## gaseous Zr(MeCp)2Me⁻, singlet, anion of: methylbis(methylcyclopentadienyl)zirconium
ωB97X-D3(BJ) results
remark: a ground state's spin is unsure
shortest Zr–C bond length (central atom to ligand): 2.355 angstrom
max. central atom-ligand distance d(Zr-C): 2.556 angstrom
C-Zr-MeCp angle: 110 degrees
MeCp-Zr-MeCp angle: 140 degrees

## a-InGaZnO (In:Ga:Zn = 1:1:4), O atom (bonded to 1 In and 3 Zn; 2.70 Å from the defect) at interstitial H (charge -1; as a hydroxyl; nearest metals Zn at 2.5 Å, In at 2.5 Å, Zn at 2.6 Å, Zn at 2.6 Å and In at 2.7 Å)
r²SCAN results
remark: such values missed their lab check; a learned potential made the glass; it may ionize in a larger cell; metals trap two of the electrons, and in HSE06 such forms are almost never as stable as charge +1; includes a lasting rearrangement of the glass
¹⁷O quadrupolar coupling constant C_Q: -1.74 MHz
quadrupolar asymmetry parameter ηQ: 0.64

## W(110) (clean surface), tetrakis(ethylmethylamido)hafnium adsorbed on a full inhibitor layer of trimethoxy(propyl)silane (bound by Si(nPr)(OMe)3 → SiC5H13O2* + CH2O* + ½ H2; 2.0 per nm²), less one molecule per cell,, A = 1.48 nm² per cell
transition-state theory on rev-vdW-DF2//r2SCAN+rVV10 results
remark: not checked against measurements; the reference layer relaxed to a lower form; with estimated vibrations
kB T² d ln k_des/dT for molecular desorption at 250 °C: 1.06 eV
log10 of the molecular desorption rate constant in s⁻¹ at 150 °C: 7.8
log10 of the molecular desorption rate constant in s⁻¹ at 250 °C: 10.2
log10 of the molecular desorption rate constant in s⁻¹ at 350 °C: 11.8

## YAlSi (No. 63), relaxed using the r2SCAN functional, a the shortest axis and b the longest
PBEsol + Boltzmann transport with a constant mean free path results
remark: not checked against measurements
Δρ⊥/ρ0 (orbital, averaged over three axes, Bλ = 100 T·nm): 1.3 %
Δρ⊥/ρ0 (orbital, averaged over three axes, Bλ = 1000 T·nm): 40 %
ordinary (orbital) longitudinal magnetoresistance averaged over three axes at a field–mean-free-path product of 100 T nm: 0.48 %
ordinary (orbital) longitudinal magnetoresistance averaged over three axes at a field–mean-free-path product of 1000 T nm: 16 %

## amidine formation on Cu(111) via Me-amd(ad) + H2O(ad) → HMe-amd(ad) + OH(ad), HMe-amd: N,N'-dimethylacetamidine, Me-amd: N,N'-dimethylacetamidinate
harmonic transition-state theory on rev-vdW-DF2 results
remark: this method missed its lab check on barriers
log₁₀(k1/s⁻¹), forward step, per site with θ = 1 for each adsorbed reactant, T = 200 °C: 10.2
log₁₀(k1/s⁻¹), forward step, per site with θ = 1 for each adsorbed reactant, T = 300 °C: 10.2
log₁₀(k1/s⁻¹), forward step, per site with θ = 1 for each adsorbed reactant, T = 400 °C: 10.2
log10(k_rev/s⁻¹) at 300 °C, per site at unit coverages: 11.6

## CO adsorbed on bare TiN(111), ending in Ti, coverage 1.08 per nm², intact
RPBE results
remark: the slab's magnetism is unchecked
d_min(C_ads-Ti_surf): 1.98 angstrom

## N on O's site in amorphous In-Ga-Zn oxide (In:Ga:Zn = 1:4:1), at an O site originally bonded to Ga at 1.85 Å, Ga at 1.90 Å, Ga at 2.13 Å, Zn at 2.20 Å
HSE06 (relaxed in HSE06) results
remark: a learned potential made the glass; not checked against measurements, and a related check on crystals missed; one site in one model; includes a lasting rearrangement of the glass
correlation energy U: -0.55 eV

## α-cristobalite SiO2(101) terminated by 4.9 non-geminal single silanol groups per nm², reaction O-HfI3* + H2S → O-HfI2(SH)* + HI (co-reactant's ligand exchange; following O-H* + HfI4 → O-HfI3* + HI; the grafted Hf is bonded to one O and one OH of the surface), A = 1.63 nm² per surface cell
transition-state theory on rev-vdW-DF2//r2SCAN+rVV10 results
remark: r2SCAN+rVV10 missed its lab check on barriers; the products lie above the transition state
base-10 logarithm of the rate constant (s⁻¹) at 300 °C, with the adsorbed state as the initial state: 4.0
base-10 logarithm of the rate constant (s⁻¹) at 400 °C, with the adsorbed state as the initial state: 5.1

## aqueous [Si(C4H5O6)(OH)3], tetrahedral, singlet, ligand bound by 1 alcohol O, protonated at alcohol O and carboxyl O ×2; ligand, in any protonation state: L-tartrate
ωB97M-V/SMD//B3LYP-D4 with 12 explicit outer waters results
total IAO charge of the explicit outer hydration shell: 0.31 e

## the aqueous cleavage of the Si-O bond of Si(OH)3-OSiH3 (a cluster model of SiO2) by F⁻, 1 further explicit water, etchant at 1 mol/L, associative path
DLPNO-CCSD(T)/CBS//B3LYP-D4 plus ωB97M-V/SMD solvation results
remark: this method missed its lab check; with so few waters the separated reactants lie too high, so the etchant seems too reactive
Gibbs free energy of activation ΔG‡ at 25 °C for the greatest climb from the reactants or any previously reached minimum: 39.7 kJ mol⁻¹
log10 of the Eyring rate constant per bond (s⁻¹) at 25 °C and 1 M etchant: 5.8

## a free-standing (110) film of 8 cation layers cut from monoclinic (P21/c) Hf0.5Zr0.5O2, Hf and Zr in alternate planes, at +1.5% biaxial strain, bare
r2SCAN+rVV10 results
remark: not checked against measurements
separation of cation layers 1 and 2 (layer 1 at the face with the higher vacuum level): 1.214 angstrom
separation of cation layers 2 and 3 (layer 1 at the face with the higher vacuum level): 2.275 angstrom
separation of cation layers 3 and 4 (layer 1 at the face with the higher vacuum level): 1.393 angstrom
separation of cation layers 4 and 5 (layer 1 at the face with the higher vacuum level): 2.178 angstrom
separation of cation layers 5 and 6 (layer 1 at the face with the higher vacuum level): 1.393 angstrom
separation of cation layers 6 and 7 (layer 1 at the face with the higher vacuum level): 2.268 angstrom

## Al-substituted 4H-SiC (P63mc, dopant concentration 7.6×10²⁰ cm⁻³, 1.56% of Si positions), periodically repeated neutral dopants, h site coordinated by 4 C, r2SCAN lattice constants of the pristine host, site symmetry 3m, no SOC
LAK on r2SCAN geometries results
remark: not checked against measurements; another form is close in energy, and other methods may prefer it
valence band maximum relative to the Fermi level: 0.121 eV
E_CBM − EF: 3.100 eV

## clean CoSi2(111) with the surface stacking sequence Si/Co/Si, surface Si atom (bonded to H, 3 Co and 2 Si, and to Al of the adsorbate; level with the adsorbate-free surface's top heavy atom) beside reacted AlH3(NMe3) (split into C3H11AlN (on Co and Si) and H (on Co)), adsorbate coverage of 0.91 per nm²
r2SCAN on r2SCAN+rVV10 geometries results
remark: other products may be lower
ground-state q_Bader(Si): 0.80 e
Bader charge of Si with the core hole (hole charge included): -0.23 e

## CHCCC adsorbed on the Ru (0001) facet
r2SCAN+rVV10//rev-vdW-DF2 results
remark: the same calculation in rev-vdW-DF2 missed its lab check
formation energy with CH4(g) and H2(g) as reference states: 5.44 eV

## free-standing (111) slab of polar orthorhombic (Pca21) HfO2 with 5 cation layers, polar axis: c, surface substitution: one O by 2 F, substitutions per face: 2, cell area: 45 Å²
r2SCAN+rVV10 results
remark: not checked against measurements; it may have no barrier to the lower form; only metastable
mean bond length of F bound to 1 cation (at the polarization's negative face): 1.89 Å
mean Bader charge of F bound to 1 cation (at the polarization's negative face): -0.67 e
mean d(M–F_2c) at the P⁻ surface: 2.10 angstrom
mean Bader charge qB of fluorine with 2 cation neighbours at the negatively polarised face: -0.75 e
mean d(M–O_3c) at the P⁻ surface: 2.10 angstrom
mean Bader charge qB of oxygen with 3 cation neighbours at the negatively polarised face: -1.30 e

## O at the CSL interface of Ir(111) with two graphene layers, solute coverage of one atom per 0.83 nm², surface unit cells matched 13:16, relative rotation 13.9°, -0.5% and -0.5% strain on graphene
r2SCAN+rVV10 results
remark: not checked against measurements; an idealized interface, with no sites tried inside the graphene
free-surface segregation energy from a substitutional site in bulk Ir (negative if bound) (solute on the graphene fracture surface): -0.82 eV